* TiO2(B), (001) face, thickness t = 18.8 Å: GGA-PBEsol average nearest-neighbor distance 1.852 Å, distance between the top and bottom atomic planes of the slab 17.14 Å, minimum interatomic distance 1.765 Å
* LiCd (R-3m), (10-10) surface, 6.1 Å film: GGA-PBEsol average nearest-neighbor distance 2.902 Å, distance between the top and bottom atomic planes of the slab 5.170 Å, minimum interatomic distance 2.859 Å
* TiNiGe (100) surface (Pnma), thickness t = 9.2 Å: DFT-LDA average nearest-neighbor distance 2.333 Å, distance between the top and bottom atomic planes of the slab 8.289 Å, minimum interatomic distance 2.240 Å
* Ni2SbTe2 (P6_3/mmc), isolated sheet, thickness of 3 layers: rev-vdW-DF2 average nearest-neighbor distance 2.579 Å, distance between the outermost atomic planes 20.88 Å, mean interlayer d-spacing 7.875 Å